formula  space group  case  theory  remark  result
Rb<sub>3</sub>KIn<sub>4</sub>As<sub>4</sub>H<sub>4</sub>  R3m, no. 160  -  hybrid DFT (HSE06)  -  density 4.166 g/cm^3; mean NN distance 2.280 angstrom; length of lattice vector a 8.635 angstrom; cell parameter along the c axis 19.60 angstrom; average of the 3 shortest interatomic distances from the As site 2.660 angstrom
TiNbAlC  P-3m1  P-3m1 order with 17% unlike pairs  DFT-PBEsol  -  formation energy from the elements -0.69 eV/atom
Ca3Fe2O6  R-3c  -  hybrid DFT (HSE06)  -  maximum local spin moment 4.096 μB
RuNi<sub>2</sub>Ge<sub>4</sub>  R-3m, no. 166  -  DFT-PBEsol  -  volume 14.8 Å3/atom
VMoSiGe3  Cm  -  DFT (r2SCAN)  -  length of lattice vector a 8.089 angstrom; lattice constant b 4.613 angstrom; cell parameter along the c axis 9.212 angstrom; density 7.593 g/cm^3; mean NN distance 2.618 angstrom; conventional unit cell angle β 90.09 deg
In2GeF6  C2/m  on the lattice of In2TiF6  DFT-PBEsol  -  theoretical E<sub>g</sub> (direct) 2.772 eV
Pb2SeTe  -  sheet  DFT (LDA)  doubtful  ionization potential (IP) 4.52 eV
Rh3VAs4  Pm  -  DFT-PBEsol  -  S-wave velocity of the polycrystalline material 2.724 km/s; θ<sub>D</sub> from elastic constants 367.3 K